Simulation summary

With r2SCAN+rVV10 shifted to the HSE06 gap, we obtain for triclinic BiSbCl6 in P1 a refractive index at 589 nm in a direction 24° from the b axis of 2.04, a n at 589 nm along the indicatrix axis 31° from the crystallographic c axis of 2.17 and a 589 nm refractive index along an indicatrix axis inclined at 29° to a of 2.23.
With r2SCAN shifted to the HSE06 gap, we obtain for orthorhombic AlAsTe in Pca21 a refractive index along the a axis at 589 nm of 5.04, a refractive index along the b axis at 589 nm of 4.99 and a refractive index n in the crystallographic c direction at λ = 589 nm of 4.92.
With r2SCAN+U shifted to the HSE06 gap, we obtain for γ-CoV2O6 a n at 589 nm along the indicatrix axis 26° from the crystallographic c axis of 2.50, a refractive index at 589 nm in a direction 21° from the b axis of 2.53 and a 589 nm refractive index along an indicatrix axis inclined at 14° to a of 2.73.
Calculations on Rb3Ti3P7S25 in P63 with r2SCAN+rVV10 shifted to the HSE06 gap yield a refractive index perpendicular to the c axis at 589 nm of 2.52 and a refractive index n in the crystallographic c direction at λ = 589 nm of 2.48.
With r2SCAN shifted to the HSE06 gap with spin–orbit coupling, we obtain for rhombohedral TlPbBr3 in R3c a refractive index perpendicular to the c axis at 589 nm of 2.48 and a refractive index n in the crystallographic c direction at λ = 589 nm of 2.38.
Calculations on orthorhombic BiCrTaO6 in Cmm2 with r2SCAN+U shifted to the HSE06 gap yield a refractive index along the a axis at 589 nm of 2.30, a refractive index along the b axis at 589 nm of 2.37 and a refractive index n in the crystallographic c direction at λ = 589 nm of 2.22.
Calculations on TlCuRhCl6 in C2 with r2SCAN+rVV10 shifted to the HSE06 gap yield a refractive index along the a axis at 589 nm of 2.36, a refractive index along the b axis at 589 nm of 2.67 and a refractive index n in the crystallographic c direction at λ = 589 nm of 2.86.
Calculations on rhombohedral Tl2CaSnCl6 in R3 with r2SCAN+rVV10 shifted to the HSE06 gap yield a refractive index perpendicular to the c axis at 589 nm of 2.03 and a refractive index n in the crystallographic c direction at λ = 589 nm of 1.98.
Calculations on Rb2GeB4O9 in P21 with r2SCAN shifted to the HSE06 gap yield a refractive index along the b axis at 589 nm of 1.55, a n at 589 nm along the indicatrix axis 21° from the crystallographic c axis of 1.57 and a 589 nm refractive index along an indicatrix axis inclined at 21° to a of 1.58.
With r2SCAN+U shifted to the HSE06 gap, we obtain for monoclinic RbCe(CO3)2 in C2/c a n at 589 nm along the indicatrix axis 24° from the crystallographic c axis of 1.56, a refractive index along the b axis at 589 nm of 1.65 and a 589 nm refractive index along an indicatrix axis inclined at 45° to a of 1.66.
Calculations on Hf2ON2 in P1 with r2SCAN shifted to the HSE06 gap yield a n at 589 nm along the indicatrix axis 41° from the crystallographic c axis of 2.55, a 589 nm refractive index along an indicatrix axis inclined at 29° to a of 2.58 and a n at 589 nm along the indicatrix axis 53° from the crystallographic c axis of 2.60.
With r2SCAN+rVV10 shifted to the HSE06 gap, we obtain for monoclinic Cs2BaNpSe4 in P2/m a n at 589 nm along the indicatrix axis 45° from the crystallographic c axis of 2.25, a 589 nm refractive index along an indicatrix axis inclined at 28° to a of 2.52 and a refractive index along the b axis at 589 nm of 2.58.
With r2SCAN+rVV10 shifted to the HSE06 gap, we obtain for InAlS3 in Cmc21 a refractive index along the a axis at 589 nm of 2.56, a refractive index along the b axis at 589 nm of 2.47 and a refractive index n in the crystallographic c direction at λ = 589 nm of 2.77.
Calculations on KAg2SbS3 in P-1 with r2SCAN shifted to the HSE06 gap yield a refractive index n for 589 nm light polarised nearly perpendicular to (010) of 2.55, a refractive index at 589 nm nearly normal to the bc plane of 2.73 and a n at 589 nm along the indicatrix axis 3° from the crystallographic c axis of 2.79.
Calculations on monoclinic K2SrNpSe4 in P2/m with r2SCAN+rVV10 shifted to the HSE06 gap yield a n at 589 nm along the indicatrix axis 38° from the crystallographic c axis of 2.28, a refractive index along the b axis at 589 nm of 2.49 and a 589 nm refractive index along an indicatrix axis inclined at 20° to a of 2.58.
With r2SCAN+U shifted to the HSE06 gap, we obtain for monoclinic Li2MgVO4 in P2/m a n at 589 nm along the indicatrix axis 47° from the crystallographic c axis of 1.90, a refractive index along the b axis at 589 nm of 2.02 and a 589 nm refractive index along an indicatrix axis inclined at 29° to a of 2.20.
With r2SCAN shifted to the HSE06 gap, we obtain for hexagonal Ce3BeCrS7 in P63 a refractive index perpendicular to the c axis at 589 nm of 2.89 and a refractive index n in the crystallographic c direction at λ = 589 nm of 3.20.
With r2SCAN+U shifted to the HSE06 gap, we obtain for ZnMnGe2O6 in C2/c a 589 nm refractive index along an indicatrix axis inclined at 18° to a of 1.83, a refractive index along the b axis at 589 nm of 1.84 and a n at 589 nm along the indicatrix axis 38° from the crystallographic c axis of 1.86.
With r2SCAN shifted to the HSE06 gap, we obtain for monoclinic Rb3Ba2NpO6 in C2/m a RI (λ = 589 nm, ⊥ ab plane) of 1.82, a refractive index along the a axis at 589 nm of 1.86 and a refractive index along the b axis at 589 nm of 1.88.
With r2SCAN+rVV10 shifted to the HSE06 gap, we obtain for triclinic C14H20O3 in P-1 a 589 nm refractive index along an indicatrix axis inclined at 35° to a of 1.62, a n at 589 nm along the indicatrix axis 38° from the crystallographic c axis of 1.63 and a refractive index at 589 nm in a direction 49° from the b axis of 1.69.
Calculations on rhombohedral RaGeF6 in R-3 with r2SCAN shifted to the HSE06 gap yield a refractive index perpendicular to the c axis at 589 nm of 1.50 and a refractive index n in the crystallographic c direction at λ = 589 nm of 1.52.
Calculations on tetragonal WMo2O6 in P42/mnm with r2SCAN+U shifted to the HSE06 gap yield a refractive index perpendicular to the c axis at 589 nm of 3.40 and a refractive index n in the crystallographic c direction at λ = 589 nm of 3.57.
Calculations on C6H5N2NaO6 in C2 with r2SCAN+rVV10 shifted to the HSE06 gap yield a n at 589 nm along the indicatrix axis 14° from the crystallographic c axis of 1.58, a refractive index along the b axis at 589 nm of 2.08 and a 589 nm refractive index along an indicatrix axis inclined at 18° to a of 2.57.
With r2SCAN shifted to the HSE06 gap, we obtain for NaMgCl3 in R-3 a refractive index perpendicular to the c axis at 589 nm of 1.67 and a refractive index n in the crystallographic c direction at λ = 589 nm of 1.66. Experimentally, NaMgCl3 (phase not stated) has a refractive index of 1.586 (at 589 nm, least principal value) and a refractive index of 1.604 (at 589 nm, middle principal value).